First-principles data

Within r2SCAN, CsGdO12P4 [P2_1/c] (at T = 300 K) is found to have a frequency below which heat is carried (50%) of 37 cm-1 and a frequency below which heat is carried (90%) of 336 cm-1.
Within r²SCAN+rVV10, 4H-S2Sn (at T = 300 K) is found to have a frequency below which heat is carried (50%) of 55 cm-1 and a frequency below which heat is carried (90%) of 131 cm-1.
AsIn2P [P-4m2] (at T = 300 K) was studied in r²SCAN+rVV10, where its frequency below which heat is carried (50%) equals 36 cm-1 and its frequency below which heat is carried (90%) equals 65 cm-1.
Within r2SCAN, InLaO3 [P2_1/m] (at T = 600 K) is found to have a frequency below which heat is carried (50%) of 52 cm-1 and a frequency below which heat is carried (90%) of 170 cm-1.
Within r2SCAN, Bi2MgNi2Ti [I-42d] (at T = 600 K) is found to have a frequency below which heat is carried (50%) of 52 cm-1 and a frequency below which heat is carried (90%) of 89 cm-1.
Within r2SCAN, I6O18Rb2Ti [R-3] (at T = 600 K) is found to have a frequency below which heat is carried (50%) of 35 cm-1 and a frequency below which heat is carried (90%) of 295 cm-1.
Within r2SCAN, Ca2O6ScV [P2_1/c] (at T = 300 K) is found to have a frequency below which heat is carried (50%) of 104 cm-1 and a frequency below which heat is carried (90%) of 303 cm-1.
Within r²SCAN+rVV10, IrNbS4 [Pmn2_1] (at T = 300 K) is found to have a frequency below which heat is carried (50%) of 59 cm-1 and a frequency below which heat is carried (90%) of 137 cm-1.